Relaxed structures from a DFT study of Zr at the coincidence interface of Mo(110) with β-Si3N4(0001)

They can include metastable forms and reference structures, such as a clean host or a free molecule. Learned potentials proposed many of the starting structures, and made any amorphous part.

A periodic cell (Mo90N64Si48Zr), relaxed in r2SCAN with the first 43 atoms held:
203
Lattice="0 7.7175 0 -13.6428 0 0 -1.589 -1.1952 25.0863" pbc="T T T"
Mo -8.42 0.877 0.298
Mo -11.044 1.123 0.42
Mo -5.679 1.087 0.377
Mo -12.134 3.573 0.398
Mo -6.43 3.648 0.365
Mo -1.152 3.65 0.389
Mo -9.145 3.692 0.401
Mo -12.894 6.326 0.419
Mo -1.97 6.362 0.403
Mo -0.095 1.065 0.539
Mo -3.803 3.901 0.468
Mo -4.747 6.328 0.488
Mo -2.956 1.171 0.599
Mo -10.226 6.048 0.669
Mo -7.429 6.262 0.733
N -11.529 1.501 22.033
N -2.222 1.028 22.066
N -6.637 1.457 22.091
Si -14.833 2.458 22.116
N -9.056 4.964 22.099
N -4.761 5.199 22.065
N -13.46 5.405 22.12
Si -10.848 -0.092 22.189
Si -8.401 1.648 22.213
Si -4.013 3.615 22.18
N -2.261 3.849 22.215
Si -1.586 5.47 22.223
Si -7.99 6.339 22.232
N -9.079 0.025 22.329
N -4.514 -0.034 23.431
Si -12.052 2.371 23.426
N -13.751 2.521 23.428
Si -2.784 0.249 23.51
Si -5.623 1.343 23.496
Si -12.49 5.491 23.542
Si -5.175 6.053 23.508
N -11.491 -0.788 23.635
N -8.998 2.539 23.582
N -4.45 2.666 23.573
N -11.335 4.028 23.596
Si -9.538 4.213 23.588
N -6.906 6.341 23.62
N -2.11 6.243 23.74
Mo -10.155 2.355 2.57
Mo -7.413 2.398 2.593
Mo -1.975 2.442 2.649
Mo -0.172 4.972 2.594
Mo -11.985 7.512 2.633
Mo -6.502 -0.107 2.712
Mo -12.904 2.389 2.689
Mo -4.705 2.436 2.667
Mo -11.082 4.906 2.674
Mo -8.313 4.921 2.737
Mo -5.599 4.965 2.713
Mo -2.887 5.009 2.671
Mo -9.251 7.546 2.674
Mo -1.074 7.533 2.663
Mo -3.814 7.554 2.672
Mo -13.807 1.11 4.871
Mo -11.072 1.095 4.88
Mo -8.358 1.108 4.871
Mo -5.611 1.12 4.878
Mo -2.883 1.118 4.892
Mo -11.991 3.658 4.872
Mo -9.254 3.659 4.873
Mo -6.516 3.672 4.895
Mo -3.783 3.69 4.89
Mo -1.069 3.694 4.885
Mo -12.894 6.247 4.87
Mo -10.174 6.246 4.881
Mo -7.439 6.255 4.902
Mo -4.715 6.256 4.9
Mo -1.976 6.262 4.887
Mo -11.997 -0.178 7.094
Mo -9.251 -0.174 7.1
Mo -6.528 -0.17 7.121
Mo -3.786 -0.175 7.117
Mo -1.074 -0.168 7.113
Mo -12.898 2.394 7.093
Mo -10.168 2.39 7.087
Mo -7.427 2.405 7.098
Mo -4.7 2.4 7.111
Mo -1.978 2.399 7.112
Mo -13.803 4.961 7.106
Mo -11.079 4.958 7.093
Mo -8.348 4.963 7.098
Mo -5.602 4.981 7.12
Mo -2.88 4.978 7.111
Mo -11.078 1.126 9.299
Mo -8.348 1.105 9.306
Mo -5.625 1.073 9.292
Mo -11.96 3.655 9.336
Mo -9.238 3.671 9.305
Mo -6.531 3.701 9.302
Mo -3.794 3.687 9.334
Mo -1.065 3.683 9.328
Mo -10.173 6.228 9.303
Mo -7.429 6.248 9.331
Mo -12.895 6.258 9.299
Mo -13.838 1.148 9.363
Mo -2.898 1.094 9.379
Mo -4.72 6.265 9.353
Mo -1.981 6.271 9.352
Mo -12.04 -0.185 11.414
Mo -9.214 -0.188 11.402
Mo -4.754 2.474 11.387
Mo -2.861 4.972 11.434
Mo -7.437 2.406 11.489
Mo -8.377 4.879 11.524
Mo -13.626 4.967 11.452
Mo -11.036 4.961 11.475
Mo -1.078 -0.211 11.59
Mo -6.453 -0.096 11.606
Mo -3.769 -0.084 11.636
Mo -12.907 2.327 11.568
Mo -10.234 2.359 11.565
Mo -5.624 5.116 11.618
Mo -2.045 2.311 11.716
N -2.347 0.7 13.128
N -11.52 1.451 13.38
N -2.316 3.939 13.431
Si -10.942 -0.271 13.54
Si -8.589 1.569 13.543
Si -4.03 3.537 13.473
Si -1.572 5.751 13.464
Si -7.956 6.423 13.529
N -6.808 1.428 13.585
Si -14.247 3.308 13.552
N -9.198 -0.056 13.696
N -8.819 4.898 13.66
N -13.65 4.983 13.748
N -4.963 5.011 13.691
Zr -6.825 3.777 13.926
N -4.555 -0.024 14.773
Si -2.785 0.217 14.766
N -11.358 3.889 14.835
Si -5.654 1.309 14.899
Si -12.032 2.248 14.857
Si -9.638 4.12 14.947
N -13.772 2.471 14.987
N -8.814 2.548 15.014
N -4.653 2.766 14.982
Si -12.464 5.246 14.984
Si -5.226 6.106 14.957
N -6.991 6.247 15.026
N -2.089 6.359 14.984
N -11.453 6.669 15.011
N -2.302 1.05 16.264
N -11.563 1.427 16.336
Si -1.217 2.435 16.331
N -2.278 3.849 16.303
Si -10.862 -0.185 16.412
N -9.096 0.012 16.402
N -6.611 1.408 16.383
Si -8.368 1.613 16.435
Si -4.037 3.647 16.387
N -9.117 4.921 16.415
N -13.44 5.304 16.433
N -4.777 5.25 16.408
Si -1.561 5.466 16.384
Si -8.046 6.315 16.437
Si -2.799 0.199 17.74
N -4.56 0.002 17.756
Si -5.603 1.417 17.814
Si -12.108 2.275 17.768
N -13.878 2.401 17.78
N -4.543 2.822 17.828
N -11.391 3.887 17.797
Si -9.629 4.073 17.846
Si -5.281 6.111 17.831
N -2.053 6.32 17.818
N -8.853 2.484 17.855
Si -12.438 5.308 17.851
N -7.048 6.289 17.863
N -11.371 6.717 17.859
N -2.282 1.024 19.195
N -11.598 1.446 19.211
N -6.6 1.458 19.246
Si -1.224 2.439 19.22
N -2.268 3.862 19.243
Si -10.845 -0.147 19.291
N -9.085 0.027 19.318
Si -8.362 1.634 19.302
Si -4.024 3.664 19.271
N -9.104 4.915 19.271
N -13.432 5.348 19.28
N -4.796 5.251 19.252
Si -1.561 5.477 19.281
Si -8.041 6.322 19.313
Si -2.796 0.19 20.65
Si -12.102 2.321 20.629
N -13.866 2.446 20.639
N -11.361 -0.962 20.741
N -4.559 0.002 20.677
Si -5.604 1.424 20.679
N -8.865 2.485 20.73
N -4.518 2.805 20.698
N -11.385 3.932 20.713
Si -9.61 4.088 20.717
Si -12.43 5.354 20.71
Si -5.279 6.106 20.686
N -7.036 6.315 20.736
N -2.074 6.304 20.728

A periodic cell (Mo89N64Si48Zr), relaxed in r2SCAN with the first 43 atoms held:
202
Lattice="0 7.7175 0 -13.6428 0 0 -1.589 -1.1952 25.0863" pbc="T T T"
Mo -8.42 0.877 0.298
Mo -11.044 1.123 0.42
Mo -5.679 1.087 0.377
Mo -12.134 3.573 0.398
Mo -6.43 3.648 0.365
Mo -1.152 3.65 0.389
Mo -9.145 3.692 0.401
Mo -12.894 6.326 0.419
Mo -1.97 6.362 0.403
Mo -0.095 1.065 0.539
Mo -3.803 3.901 0.468
Mo -4.747 6.328 0.488
Mo -2.956 1.171 0.599
Mo -10.226 6.048 0.669
Mo -7.429 6.262 0.733
N -11.529 1.501 22.033
N -2.222 1.028 22.066
N -6.637 1.457 22.091
Si -14.833 2.458 22.116
N -9.056 4.964 22.099
N -4.761 5.199 22.065
N -13.46 5.405 22.12
Si -10.848 -0.092 22.189
Si -8.401 1.648 22.213
Si -4.013 3.615 22.18
N -2.261 3.849 22.215
Si -1.586 5.47 22.223
Si -7.99 6.339 22.232
N -9.079 0.025 22.329
N -4.514 -0.034 23.431
Si -12.052 2.371 23.426
N -13.751 2.521 23.428
Si -2.784 0.249 23.51
Si -5.623 1.343 23.496
Si -12.49 5.491 23.542
Si -5.175 6.053 23.508
N -11.491 -0.788 23.635
N -8.998 2.539 23.582
N -4.45 2.666 23.573
N -11.335 4.028 23.596
Si -9.538 4.213 23.588
N -6.906 6.341 23.62
N -2.11 6.243 23.74
Mo -10.162 2.354 2.575
Mo -7.415 2.397 2.6
Mo -0.179 4.972 2.603
Mo -11.992 7.512 2.642
Mo -6.505 -0.11 2.718
Mo -12.912 2.389 2.695
Mo -4.708 2.435 2.675
Mo -1.981 2.442 2.658
Mo -11.088 4.906 2.679
Mo -8.318 4.921 2.741
Mo -5.601 4.962 2.723
Mo -2.891 5.008 2.678
Mo -9.253 7.545 2.681
Mo -1.08 7.534 2.67
Mo -3.816 7.552 2.681
Mo -13.822 1.111 4.889
Mo -11.086 1.096 4.889
Mo -8.366 1.104 4.88
Mo -5.616 1.116 4.89
Mo -2.893 1.113 4.911
Mo -12.006 3.659 4.888
Mo -9.265 3.657 4.883
Mo -6.525 3.669 4.906
Mo -3.79 3.686 4.913
Mo -1.08 3.695 4.902
Mo -12.905 6.245 4.883
Mo -10.185 6.244 4.892
Mo -7.442 6.25 4.916
Mo -4.717 6.251 4.917
Mo -1.984 6.257 4.911
Mo -12.013 -0.185 7.115
Mo -9.272 -0.178 7.099
Mo -6.531 -0.181 7.139
Mo -3.793 -0.177 7.142
Mo -1.086 -0.181 7.134
Mo -12.916 2.392 7.119
Mo -10.183 2.385 7.096
Mo -7.435 2.397 7.11
Mo -4.712 2.397 7.125
Mo -2.001 2.397 7.145
Mo -13.827 4.957 7.148
Mo -11.099 4.952 7.108
Mo -8.37 4.966 7.105
Mo -5.605 4.973 7.141
Mo -2.896 4.978 7.16
Mo -5.629 1.041 9.328
Mo -11.105 1.117 9.311
Mo -8.364 1.116 9.299
Mo -9.276 3.665 9.318
Mo -6.573 3.689 9.28
Mo -12.903 6.245 9.322
Mo -10.189 6.222 9.333
Mo -7.463 6.222 9.319
Mo -2.913 1.082 9.378
Mo -13.856 1.155 9.366
Mo -11.978 3.654 9.368
Mo -3.805 3.69 9.391
Mo -1.088 3.693 9.387
Mo -4.753 6.223 9.446
Mo -2.022 6.271 9.431
Mo -9.209 -0.153 11.397
Mo -4.803 2.465 11.36
Mo -12.043 -0.139 11.466
Mo -7.445 2.416 11.476
Mo -8.369 4.832 11.55
Mo -13.604 4.967 11.507
Mo -1.035 -0.18 11.552
Mo -6.634 -0.105 11.61
Mo -10.222 2.326 11.579
Mo -12.909 2.362 11.585
Mo -11.005 5.04 11.565
Mo -5.739 5.017 11.636
Mo -2.091 2.266 11.734
Mo -2.848 4.937 11.657
Zr -3.888 -0.17 12.086
N -2.244 0.723 13.225
N -11.564 1.411 13.349
N -6.801 1.328 13.44
N -2.354 3.632 13.38
Si -4.101 3.516 13.483
N -9.113 4.977 13.53
N -4.627 5.228 13.454
Si -1.351 6.089 13.468
Si -10.908 -0.301 13.571
Si -8.541 1.592 13.576
Si -14.3 3.341 13.601
Si -8.006 6.334 13.57
N -9.177 -0.047 13.663
N -13.664 4.995 13.795
N -4.554 0.036 14.636
Si -2.765 0.283 14.839
Si -5.698 1.417 14.812
N -11.355 3.851 14.844
Si -5.231 6.107 14.844
Si -12.036 2.224 14.859
Si -9.605 4.073 14.903
N -13.772 2.469 14.995
N -8.915 2.472 15.013
N -4.629 2.8 14.969
Si -12.435 5.211 15.014
N -6.987 6.271 14.983
N -2.014 6.44 15.013
N -11.451 6.654 15.026
N -2.309 1.099 16.317
N -11.579 1.397 16.341
N -6.614 1.422 16.332
Si -1.21 2.471 16.347
N -2.267 3.885 16.292
N -4.753 5.299 16.329
Si -10.849 -0.201 16.424
N -9.087 -0.014 16.398
Si -8.376 1.602 16.412
Si -4.037 3.682 16.351
N -9.1 4.897 16.375
Si -1.539 5.489 16.389
Si -8.025 6.291 16.404
N -13.423 5.293 16.453
N -4.557 0.022 17.724
Si -2.799 0.215 17.761
Si -5.607 1.44 17.764
Si -12.099 2.268 17.766
N -13.87 2.416 17.792
N -8.852 2.469 17.844
N -4.549 2.854 17.797
N -11.377 3.877 17.798
Si -9.611 4.063 17.816
Si -5.272 6.126 17.779
N -7.036 6.281 17.841
N -2.041 6.339 17.827
Si -12.424 5.296 17.865
N -11.359 6.703 17.872
N -2.283 1.036 19.212
N -11.595 1.439 19.214
N -6.591 1.464 19.221
Si -1.222 2.449 19.226
N -2.267 3.869 19.241
N -4.787 5.27 19.221
Si -10.834 -0.152 19.294
N -9.075 0.023 19.319
Si -8.355 1.632 19.289
Si -4.028 3.675 19.251
N -9.092 4.907 19.253
N -13.427 5.345 19.289
Si -1.557 5.482 19.282
Si -8.029 6.316 19.293
Si -12.098 2.322 20.626
N -13.863 2.45 20.646
N -11.355 -0.964 20.747
N -4.559 0.004 20.674
Si -2.798 0.191 20.653
Si -5.605 1.429 20.662
N -8.858 2.482 20.726
N -4.521 2.816 20.688
N -11.378 3.932 20.714
Si -9.6 4.087 20.704
Si -12.424 5.352 20.712
Si -5.277 6.106 20.669
N -7.034 6.31 20.731
N -2.072 6.306 20.733

A periodic cell (Mo89N64Si48Zr), relaxed in r2SCAN with the first 43 atoms held:
202
Lattice="0 7.7175 0 -13.6428 0 0 -1.589 -1.1952 25.0863" pbc="T T T"
Mo -8.42 0.877 0.298
Mo -11.044 1.123 0.42
Mo -5.679 1.087 0.377
Mo -12.134 3.573 0.398
Mo -6.43 3.648 0.365
Mo -1.152 3.65 0.389
Mo -9.145 3.692 0.401
Mo -12.894 6.326 0.419
Mo -1.97 6.362 0.403
Mo -0.095 1.065 0.539
Mo -3.803 3.901 0.468
Mo -4.747 6.328 0.488
Mo -2.956 1.171 0.599
Mo -10.226 6.048 0.669
Mo -7.429 6.262 0.733
N -11.529 1.501 22.033
N -2.222 1.028 22.066
N -6.637 1.457 22.091
Si -14.833 2.458 22.116
N -9.056 4.964 22.099
N -4.761 5.199 22.065
N -13.46 5.405 22.12
Si -10.848 -0.092 22.189
Si -8.401 1.648 22.213
Si -4.013 3.615 22.18
N -2.261 3.849 22.215
Si -1.586 5.47 22.223
Si -7.99 6.339 22.232
N -9.079 0.025 22.329
N -4.514 -0.034 23.431
Si -12.052 2.371 23.426
N -13.751 2.521 23.428
Si -2.784 0.249 23.51
Si -5.623 1.343 23.496
Si -12.49 5.491 23.542
Si -5.175 6.053 23.508
N -11.491 -0.788 23.635
N -8.998 2.539 23.582
N -4.45 2.666 23.573
N -11.335 4.028 23.596
Si -9.538 4.213 23.588
N -6.906 6.341 23.62
N -2.11 6.243 23.74
Mo -10.159 2.351 2.576
Mo -7.415 2.395 2.603
Mo -0.17 4.97 2.601
Mo -11.985 7.509 2.643
Mo -6.503 -0.111 2.715
Mo -12.904 2.385 2.7
Mo -4.706 2.434 2.671
Mo -1.975 2.442 2.654
Mo -11.081 4.904 2.684
Mo -8.315 4.918 2.744
Mo -5.599 4.962 2.723
Mo -2.883 5.006 2.677
Mo -9.252 7.541 2.683
Mo -1.072 7.531 2.67
Mo -3.812 7.551 2.677
Mo -13.809 1.103 4.883
Mo -11.073 1.087 4.902
Mo -8.359 1.101 4.877
Mo -5.612 1.111 4.886
Mo -2.883 1.108 4.902
Mo -11.991 3.653 4.895
Mo -9.258 3.652 4.889
Mo -6.52 3.665 4.906
Mo -3.785 3.683 4.903
Mo -1.066 3.687 4.905
Mo -12.894 6.238 4.888
Mo -10.177 6.238 4.901
Mo -7.443 6.246 4.921
Mo -4.712 6.247 4.909
Mo -1.976 6.252 4.903
Mo -12 -0.19 7.118
Mo -9.259 -0.198 7.127
Mo -6.525 -0.19 7.133
Mo -3.792 -0.18 7.128
Mo -1.07 -0.186 7.135
Mo -12.897 2.388 7.125
Mo -10.163 2.371 7.11
Mo -7.434 2.39 7.117
Mo -4.696 2.391 7.113
Mo -1.985 2.396 7.126
Mo -11.082 4.943 7.126
Mo -8.353 4.948 7.109
Mo -13.81 4.957 7.136
Mo -5.603 4.964 7.135
Mo -2.887 4.974 7.142
Mo -5.632 1.04 9.308
Mo -13.85 1.136 9.348
Mo -11.093 1.092 9.318
Mo -8.325 1.099 9.319
Mo -6.534 3.675 9.278
Mo -10.156 6.219 9.327
Mo -7.427 6.215 9.348
Mo -2.908 1.074 9.357
Mo -11.975 3.629 9.377
Mo -9.276 3.662 9.371
Mo -3.796 3.686 9.372
Mo -1.095 3.673 9.359
Mo -12.877 6.209 9.363
Mo -4.733 6.228 9.415
Mo -2.019 6.26 9.392
Mo -9.199 -0.174 11.396
Mo -4.753 2.427 11.362
Mo -12.048 -0.165 11.47
Mo -1.062 -0.179 11.536
Mo -7.387 2.395 11.5
Mo -13.744 4.96 11.462
Mo -6.48 -0.095 11.627
Mo -10.16 2.236 11.583
Mo -12.915 2.351 11.558
Mo -8.234 4.834 11.551
Mo -2.858 4.989 11.65
Mo -3.797 -0.075 11.725
Mo -2.097 2.263 11.727
Mo -5.661 5.016 11.654
Zr -10.965 4.9 11.973
N -2.364 0.668 13.135
N -11.557 1.426 13.349
N -2.366 3.647 13.366
N -6.789 1.327 13.457
Si -4.11 3.512 13.5
N -9.152 5.016 13.542
N -4.674 5.178 13.505
Si -1.339 6.127 13.471
Si -10.905 -0.254 13.585
Si -8.522 1.606 13.591
Si -14.305 3.362 13.577
Si -8.015 6.35 13.576
N -9.168 -0.023 13.675
N -13.658 5.017 13.783
N -4.601 0.012 14.729
Si -2.847 0.254 14.805
Si -5.701 1.396 14.838
Si -12.045 2.244 14.839
N -11.357 3.89 14.76
Si -9.59 4.092 14.917
Si -5.254 6.095 14.864
N -13.78 2.483 14.972
N -8.907 2.495 15.024
N -4.615 2.765 14.977
Si -12.453 5.246 15.02
N -7.011 6.269 14.993
N -2.039 6.437 15
N -11.463 6.684 15.034
N -2.323 1.087 16.28
N -11.581 1.431 16.329
N -6.628 1.429 16.35
Si -1.227 2.461 16.326
N -2.278 3.881 16.284
N -4.775 5.277 16.344
Si -10.858 -0.175 16.429
N -9.099 0.005 16.408
Si -8.38 1.618 16.425
Si -4.047 3.669 16.356
N -9.118 4.914 16.389
N -13.437 5.305 16.45
Si -1.561 5.488 16.38
Si -8.038 6.307 16.414
N -4.565 0.016 17.739
Si -2.808 0.216 17.744
Si -5.614 1.434 17.775
Si -12.114 2.282 17.76
N -13.884 2.414 17.776
N -4.549 2.842 17.806
N -11.391 3.893 17.78
Si -9.623 4.073 17.825
Si -5.281 6.12 17.786
N -7.047 6.287 17.847
N -2.052 6.337 17.819
N -8.863 2.482 17.855
Si -12.436 5.313 17.863
N -11.375 6.723 17.871
N -2.286 1.034 19.201
N -11.602 1.452 19.208
N -6.598 1.465 19.229
Si -1.228 2.448 19.218
N -2.272 3.87 19.238
N -4.795 5.264 19.226
Si -10.842 -0.141 19.295
N -9.083 0.03 19.322
Si -8.361 1.638 19.295
Si -4.032 3.672 19.253
N -9.104 4.917 19.259
N -13.434 5.35 19.287
Si -1.565 5.484 19.278
Si -8.037 6.323 19.299
Si -2.8 0.193 20.648
Si -12.103 2.325 20.626
N -13.867 2.45 20.64
N -11.361 -0.959 20.745
N -4.561 0.004 20.676
Si -5.606 1.428 20.665
N -8.862 2.486 20.73
N -4.521 2.814 20.691
N -11.383 3.935 20.711
Si -9.606 4.09 20.707
Si -12.429 5.356 20.71
Si -5.279 6.106 20.671
N -7.037 6.313 20.732
N -2.075 6.307 20.731

A periodic cell (Mo90N64Si48Zr), relaxed in r2SCAN with the first 43 atoms held:
203
Lattice="0 7.7175 0 -13.6428 0 0 -1.589 -1.1952 25.0863" pbc="T T T"
Mo -8.42 0.877 0.298
Mo -11.044 1.123 0.42
Mo -5.679 1.087 0.377
Mo -12.134 3.573 0.398
Mo -6.43 3.648 0.365
Mo -1.152 3.65 0.389
Mo -9.145 3.692 0.401
Mo -12.894 6.326 0.419
Mo -1.97 6.362 0.403
Mo -0.095 1.065 0.539
Mo -3.803 3.901 0.468
Mo -4.747 6.328 0.488
Mo -2.956 1.171 0.599
Mo -10.226 6.048 0.669
Mo -7.429 6.262 0.733
N -11.529 1.501 22.033
N -2.222 1.028 22.066
N -6.637 1.457 22.091
Si -14.833 2.458 22.116
N -9.056 4.964 22.099
N -4.761 5.199 22.065
N -13.46 5.405 22.12
Si -10.848 -0.092 22.189
Si -8.401 1.648 22.213
Si -4.013 3.615 22.18
N -2.261 3.849 22.215
Si -1.586 5.47 22.223
Si -7.99 6.339 22.232
N -9.079 0.025 22.329
N -4.514 -0.034 23.431
Si -12.052 2.371 23.426
N -13.751 2.521 23.428
Si -2.784 0.249 23.51
Si -5.623 1.343 23.496
Si -12.49 5.491 23.542
Si -5.175 6.053 23.508
N -11.491 -0.788 23.635
N -8.998 2.539 23.582
N -4.45 2.666 23.573
N -11.335 4.028 23.596
Si -9.538 4.213 23.588
N -6.906 6.341 23.62
N -2.11 6.243 23.74
Mo -10.151 2.345 2.568
Mo -7.408 2.389 2.594
Mo -1.969 2.435 2.65
Mo -0.167 4.963 2.595
Mo -11.98 7.505 2.634
Mo -6.497 -0.115 2.712
Mo -12.9 2.381 2.691
Mo -4.7 2.43 2.667
Mo -11.076 4.896 2.674
Mo -8.308 4.911 2.736
Mo -5.594 4.959 2.714
Mo -2.88 5.001 2.67
Mo -9.247 7.535 2.676
Mo -3.809 7.547 2.674
Mo -1.069 7.526 2.663
Mo -13.798 1.092 4.873
Mo -11.061 1.079 4.881
Mo -8.348 1.093 4.871
Mo -5.605 1.105 4.879
Mo -2.875 1.099 4.891
Mo -11.98 3.64 4.873
Mo -9.247 3.644 4.874
Mo -6.509 3.659 4.897
Mo -3.776 3.673 4.89
Mo -1.063 3.676 4.888
Mo -12.882 6.23 4.869
Mo -10.165 6.231 4.881
Mo -7.43 6.24 4.904
Mo -4.704 6.238 4.899
Mo -1.968 6.243 4.887
Mo -11.98 -0.209 7.099
Mo -9.235 -0.201 7.099
Mo -6.511 -0.195 7.12
Mo -3.78 -0.193 7.117
Mo -1.061 -0.194 7.11
Mo -12.883 2.368 7.093
Mo -10.151 2.361 7.093
Mo -7.419 2.386 7.1
Mo -4.686 2.377 7.102
Mo -1.969 2.374 7.114
Mo -13.791 4.931 7.103
Mo -11.064 4.93 7.103
Mo -8.34 4.944 7.095
Mo -5.596 4.957 7.117
Mo -2.877 4.962 7.119
Mo -5.624 1.045 9.289
Mo -11.061 1.099 9.282
Mo -8.308 1.086 9.309
Mo -11.952 3.625 9.332
Mo -9.233 3.644 9.333
Mo -1.046 3.636 9.336
Mo -6.518 3.676 9.279
Mo -3.784 3.658 9.328
Mo -12.893 6.201 9.283
Mo -10.135 6.189 9.317
Mo -7.405 6.216 9.347
Mo -1.982 6.216 9.329
Mo -13.821 1.109 9.354
Mo -2.887 1.06 9.366
Mo -4.717 6.241 9.402
Mo -12.025 -0.315 11.344
Mo -9.206 -0.156 11.387
Mo -4.704 2.423 11.364
Mo -2.862 4.918 11.427
Mo -10.162 2.332 11.508
Mo -7.37 2.413 11.48
Mo -8.289 4.841 11.548
Mo -13.582 4.892 11.454
Mo -1.122 -0.296 11.551
Mo -6.447 -0.08 11.632
Mo -3.819 -0.073 11.619
Mo -12.858 2.28 11.607
Mo -10.954 4.954 11.555
Mo -2.026 2.281 11.737
Mo -5.64 5.02 11.669
N -2.219 0.769 13.25
N -2.316 3.917 13.441
Si -1.608 5.716 13.423
Si -10.931 -0.177 13.48
N -6.791 1.34 13.462
Si -14.233 3.341 13.547
Si -4.089 3.558 13.492
N -9.144 5.016 13.519
N -11.649 1.484 13.561
Si -8.525 1.629 13.559
N -4.812 5.144 13.565
Si -8.037 6.376 13.567
N -9.193 -0.002 13.663
N -13.647 5.007 13.785
Zr -13.656 0.341 13.865
N -4.618 0.006 14.748
Si -2.886 0.263 14.8
Si -5.698 1.412 14.83
N -11.334 3.973 14.918
Si -9.575 4.131 14.909
Si -5.313 6.098 14.886
Si -11.954 2.378 14.99
N -13.773 2.464 15.008
N -8.932 2.512 15.007
N -4.564 2.754 14.97
Si -12.455 5.275 15.014
N -7.052 6.312 15.005
N -1.978 6.465 14.965
N -11.605 6.813 14.986
N -2.304 1.079 16.286
N -6.634 1.459 16.343
N -2.286 3.906 16.3
Si -10.881 -0.138 16.426
N -9.128 0.03 16.398
N -11.58 1.471 16.413
Si -8.392 1.643 16.41
Si -1.253 2.489 16.37
Si -4.064 3.682 16.357
N -9.121 4.942 16.395
N -4.799 5.285 16.357
Si -1.557 5.507 16.392
Si -8.059 6.34 16.422
N -13.441 5.325 16.452
N -4.572 0.03 17.741
Si -2.818 0.226 17.758
Si -5.624 1.448 17.773
Si -12.122 2.311 17.829
N -13.894 2.44 17.8
N -8.868 2.501 17.848
N -4.55 2.85 17.805
N -11.399 3.914 17.827
Si -9.627 4.093 17.83
Si -5.294 6.134 17.796
N -2.058 6.351 17.823
Si -12.441 5.33 17.873
N -7.058 6.317 17.85
N -11.387 6.742 17.86
N -2.291 1.043 19.209
N -11.61 1.456 19.239
N -6.604 1.477 19.227
Si -1.242 2.461 19.24
N -2.282 3.881 19.243
N -4.805 5.273 19.228
Si -10.845 -0.134 19.298
N -9.089 0.042 19.316
Si -8.366 1.652 19.291
Si -4.043 3.682 19.256
N -9.107 4.93 19.264
N -13.442 5.363 19.29
Si -1.572 5.492 19.286
Si -8.042 6.337 19.304
Si -12.106 2.333 20.648
N -13.87 2.46 20.646
N -11.361 -0.958 20.741
N -4.566 0.008 20.674
Si -2.807 0.197 20.656
Si -5.612 1.433 20.666
N -8.865 2.492 20.728
N -4.525 2.817 20.689
N -11.387 3.941 20.721
Si -9.608 4.095 20.711
Si -12.431 5.36 20.715
Si -5.283 6.11 20.678
N -7.04 6.32 20.732
N -2.081 6.312 20.733
